Calculated properties

Compound & System & Method & Remark & Mg 2p3/2 binding energy (referenced to the vacuum level of the adsorbate-free surface, calibrated to one measured line) [eV] \\
\hline
pristine MgO (100) facet & surface Mg atom (bonded to 5 O, and to O of the adsorbate; 0.1 Å above the adsorbate-free surface's top heavy atom; one of 2 alike) beside reacted acetic acid (split into C2H3O2 (on Mg) and H (on O)), coverage 0.71 per nm² & HSE06 ΔSCF on r2SCAN+rVV10 geometries & its calibration, in a metal, may not carry over; other products may be lower & 53.84 \\